Experimentally, NiP2 (C2/c) has a band gap of 0.5 eV (monoclinic, polycrystal, thermal gap extrapolated to 0 K, resistivity vs temperature). HSE06 hybrid DFT gives monoclinic nickel diphosphide in #15 a calculated smallest direct gap of 1.50 eV.